Calculated properties

- hydroxylated (101) face of α-cristobalite (SiO$_2$) bearing 4.9 Q³ silanols per nm², etch step (*NH)SiF3 + H2O(g) → *NH2 + SiF3(OH)(g) (H2O breaking the last Si-N back bond), cell area 1.63 nm²: r2SCAN+rVV10 (remark: this method missed its lab check on barriers) activation barrier relative to the adsorbed reactants 1.30 eV, relative TS energy (separated reactants = 0) 0.53 eV, activation energy of the reverse reaction starting from the adsorbed products 1.66 eV
- H-covered Si(001)-2×1, strained by −1.5% in its plane, reaction Ge2H6(g) + H* → GeH3* + GeH4(g) (exchange with a surface group; the molecule's Ge atom gives one of its own H atoms to the leaving group, and takes the surface's) at a surface Si atom, 2.29 nm² cell: RPBE//r2SCAN+rVV10 (remark: not checked against measurements) activation barrier relative to the adsorbed state 1.40 eV, saddle-point energy relative to the separated reactants 1.80 eV, reverse reaction barrier relative to the adsorbed product state 1.63 eV, energetic span of the reaction path, desorption included (largest rise from any state to a later one) 1.80 eV